Calculated properties

Compound & Symmetry & System & Method & Remark & Result \\
\hline
the aqueous conversion of [Zn(C5H7NO4)(H2O)4] (octahedral, singlet, ligand bound by 1 amine N and 1 carboxyl O) to [Zn(C5H7NO4)(H2O)3] (trigonal bipyramidal, singlet, ligand bound by 1 amine N and 1 carboxyl O) & - & balanced by liquid water; ligand, in any protonation state: L-glutamate & ωB97M-V/SMD//B3LYP-D4 with 12 explicit outer waters and a learned potential's vibrations & not checked against measurements; unsure by about 10 kJ/mol & Gibbs energy change under standard-state conditions at 25 °C 5.0 kJ mol⁻¹ \\
atomic Si adsorbed on Si-terminated tetragonal WSi2(112) precovered with 14.5 O per nm² & - & 1.24 nm² surface supercell & rev-vdW-DF2 & the surface itself rearranges; the layer rearranges into a lower form than its reference; may include a further rebuilding of the surface & shortest Si_ads–Si_surf distance 2.27 Å; minimum adsorbate–surface Si–W distance 2.45 Å \\
NbOI₂ monolayer (NbOI₂ structure type) & - & +2% strain along the halogen-bridge axis with the chain axis fixed, relaxed starting from the polar phase & r2SCAN meta-GGA & the same calculation in r2SCAN+rVV10 missed its lab check & metal polar displacement along the M–O chain axis 0.132 Å \\
GeS₂ in non-crystalline form & - & one HCl molecule, at one cell's bottleneck, in a ring of 12 Ge and 12 S atoms, centred 2.68 Å from the nearest atom of the undisturbed glass, closest contact H to S 2.26 Å & r2SCAN on r2SCAN+rVV10 geometries & not checked against measurements; a learned potential made the glass; for the intact gas, which may also react with the glass; the top is approximate, as no saddle converged & permeation barrier (highest point on the lowest-barrier path through the glass, relative to the free gas) 0.32 eV; bottleneck energy of the easiest diffusion path through the glass, relative to the most stable site 0.58 eV \\
interstitial H in amorphous In-Ga-Zn oxide (In:Ga:Zn = 1:3:6) & - & 154-atom sample no. 1 & r2SCAN meta-GGA & a learned potential made the glass; the activation energy is too high, to judge by measurements & effective long-range hopping barrier with the deepest site as energy zero, charge +1 1.18 eV \\
the reaction Hf(CH3NCH2)(N(CH3)2)3* → Hf(N(CH3)2)3* + CH3NCH2* on Si-terminated HfSi(210) (axes b < c < a) & - & - & optB88-vdW//rev-vdW-DF2 & this method puts whole depositions too far uphill & reaction energy with each species adsorbed separately 0.00 eV \\
second transition state in the aqueous cleavage of the Ge-O bond of Ge(OH)3-OSiH3 (a cluster model of SiGe's oxide) by water & - & 1 further explicit water, in pure water, associative path; at this point: Ge-O breaks and 2 H transfers & ωB97M-V/SMD//B3LYP-D4 & - & Wiberg bond order between the central Ge and the leaving O 0.50; central Ge atomic charge (IAO) 1.73 e; leaving-oxygen IAO charge -0.98 e \\
osmium (Os) & P6₃/mmc, #194 & unsupported 1.08-nm-thick nanosheet with (0001) faces, made, slab of 5 atomic layers, ordered O adlayer (7.7 atoms/nm²) on the top surface, 300 K, transport along [1-100] & r2SCAN meta-GGA & not checked against measurements & ballistic conductance divided by width (G_b/W) 16.5 G₀/nm; G_ballistic/A 1.18 ×10¹⁵ S/m²; (G_bal/A)/(G_bal/A)_bulk 1.05; ratio of electrical conductivity to that of the bulk for a common constant relaxation time 0.751; fraction of the adsorbate-free film's ballistic conductance along the same lattice direction 0.759 \\
zinc-blende ZnTe & - & N_Te, -1 charge state, excluding phonon scattering by free carriers & r2SCAN + T-matrix and Boltzmann transport & this method missed its lab check on dopants that give free carriers; the defect's scattering is probably a little low & defect concentration for a 10% reduction in lattice thermal conductivity at 300 K 1.9e+19 per cm³; defect concentration for a 50% reduction in lattice thermal conductivity at 300 K 2.7e+20 per cm³ \\
hafnium monocarbide (HfC) & Fm-3m, #225 & interstitial tin (Snᵢ) diffusion & r2SCAN meta-GGA & - & Q_B(Sn, TS) from Bader charge analysis 0.77 e; μ(Sn) at the transition state 0 μ_B; V_rel (saddle point) 31.1 Å3; shortest Sn–C separation in the transition-state geometry 1.98 Å; shortest Sn–Hf separation in the transition-state geometry 2.36 Å \\
amorphous mixed oxide of indium, gallium and zinc in the atomic proportions 1:4:1 & - & O atom (bonded to 1 Ga and 2 Zn; 2.90 Å from the defect) at an O vacancy holding one H (charge +1; as H on metal; the missing O was bonded to 1 In and 2 Ga; nearest metals Ga at 1.8 Å, Ga at 1.9 Å, In at 2.4 Å, Ga at 3.2 Å and Ga at 3.5 Å) & r2SCAN meta-GGA & such values missed their lab check; a learned potential made the glass & nuclear quadrupole coupling constant C_Q of ¹⁷O 5.43 MHz; EFG tensor asymmetry 0.89 \\
amorphous In-Zn oxide (In:Zn = 2:1) & - & O atom (bonded to 2 In and 2 Zn; 3.53 Å from the defect) at interstitial H (charge +1; as a hydroxyl; nearest metals In at 2.6 Å, In at 2.6 Å, In at 2.7 Å, Zn at 2.8 Å and Zn at 2.9 Å) & HSE06 on r2SCAN geometries & such values missed their lab check; a learned potential made the glass & nuclear quadrupole coupling constant C_Q of ¹⁷O -2.70 MHz \\
amorphous In-Ga mixed oxide with a molar In-to-Ga ratio of 1:5 & - & O atom (bonded to 1 In and 2 Ga at 1.84 to 2.12 Å), quenched structure 7, no defects & HSE06 on r2SCAN geometries & such values missed their lab check; a learned potential made the glass & nuclear quadrupole coupling constant C_Q of ¹⁷O 3.70 MHz \\
polar orthorhombic (Pca21) ZrO2 with Mg on 6.25% of the cation sites and Nb on 12.5% of the cation sites & - & stress-free, one quasi-random Zr26Nb4Mg2O64 cell & DFT-LDA & not checked against measurements & isotropic aggregate bulk modulus, (K_V + K_R)/2 209 GPa; arithmetic mean of the Voigt and Reuss shear moduli 103 GPa \\
cesium interstitial in amorphous La₂O₃ & - & net charge +1, mean of per-cell minimum-energy sites & r2SCAN meta-GGA & this method missed its lab check; a learned potential made the glass & first-neighbour distance of the Cs atom 2.79 Å \\
dissociation of adsorbed BH into adsorbed B and H on Ir(100) & - & - & rev-vdW-DF2 & not checked against measurements & reaction energy with each species adsorbed separately -0.44 eV \\